Simulation summary

Crystal & Symmetry & System & Functional & Remark & Result & experimental value \\
\hline
Fm-3m CaO(100) on P21/c La2SiO5(10-1), fit 2 & - & - & r²SCAN+rVV10 & - & work of separation per unit area 0.697 J m-2; shortest nearest-neighbour distance across the interface 2.29 Å; potential step due to the interface dipole -0.983 eV & - \\
monolayer PdSe2 contacted by TaSe2 & - & - & r²SCAN+rVV10 with HSE06 band edges & this method failed a lab check: a barrier's change between two contacts, against spectra & barrier height Φ_Bn 1.67 eV; barrier height Φ_Bp 0.571 eV & - \\
Fm-3m LiCl(100) on I41/amd Mg2NF(001) & - & - & r²SCAN+rVV10 & - & work of separation per unit area 0.550 J m-2; shortest nearest-neighbour distance across the interface 2.08 Å; potential step due to the interface dipole 1.70 eV & - \\
film of bcc W(110) on ScAl3N4(010) [wurtzite (11-20)] & - & - & r²SCAN+rVV10 with HSE06 band edges & this method failed a lab check: a barrier's change between two metals on one substrate & barrier height Φ_Bn 2.22 eV; barrier height Φ_Bp 2.82 eV & - \\
Sc4Cu2O & No. 139 & - & DFT (r2SCAN) & the magnetic order is undecided & maximum local moment m_max 0.08 μ_B; net magnetization 0.08 T; abs((N_↑ − N_↓)/(N_↑ + N_↓)) at E_F 30 %; min(E_non-FM) − E_FM 1 meV per magnetic atom & - \\
alpha-Ta2C & No. 164 & - & DFT (r2SCAN) & - & calculated density 14.99 g/cm3; E_coh 8.54 eV/atom; D(E_F) 0.21 per eV per atom & density 15.1 g/cm³ (298 K); Ta2C (hexagonal): cohesive energy 8.58 eV per atom (atomization energy from thermochemical data at 298 K) \\
Li3Sb(110) covered by LaPb3(100) & - & - & r²SCAN+rVV10 & this method failed a lab check: work of separation & work of separation per unit area 0.899 J m-2 & - \\
Sr2Cd2SbAsF2 & No. 51 & - & r²SCAN+rVV10 & - & magnetic moment per atom 0.00 Bohr magnetons per atom & - \\
monolayer PdSe2 on ZrN(100) & - & - & r²SCAN+rVV10 with HSE06 band edges & the sheet didn't stay whole; this method failed a lab check: a barrier's change between two contacts, against spectra & barrier height Φ_Bn 1.01 eV; barrier height Φ_Bp 1.24 eV & - \\
GaAsSb (Sb content 68.75%)/Al0.875Ga0.125As0.75Sb0.25 heterojunction grown on In0.25Ga0.75As(001) & - & - & HSE06 + SOC & - & conduction band step from the first layer to the second layer -0.00150 eV; valence band step from the second layer to the first layer 0.885 eV; calculated energy gap of the first layer 0.727 eV; calculated energy gap of the second layer 1.61 eV & - \\
YBO3(100) covered by TiN(100) & - & - & r²SCAN+rVV10 & - & shortest nearest-neighbour distance across the interface 2.12 Å; potential step due to the interface dipole 0.0957 eV & - \\
Gd2Ti2O7(100) covered by ScN(100) & - & - & r²SCAN+rVV10 & - & work of separation per unit area 0.753 J m-2; shortest nearest-neighbour distance across the interface 1.98 Å; potential step due to the interface dipole -0.327 eV & - \\
ErIr3B2 & No. 191 & (20-21) surface & DFT (r2SCAN) & - & surface energy per unit area 2.06 J m-2 & - \\
InN(11-20)/LiH(100) & - & - & r²SCAN+rVV10 with HSE06 band edges & - & valence band step from the substrate to the film 0.199 eV; conduction band step from the substrate to the film -3.08 eV & - \\
In0.75Ga0.25As/AlSb on GaSb(110) & - & - & HSE06 + SOC & - & conduction band step from the first layer to the second layer 1.48 eV; valence band step from the second layer to the first layer -0.166 eV; calculated energy gap of the first layer 0.117 eV; calculated energy gap of the second layer 1.43 eV & - \\
Zr(0001) on Sc2O3(110) (bixbyite structure) & - & - & r²SCAN+rVV10 & - & separation between the metal and substrate slabs 1.32 Å & - \\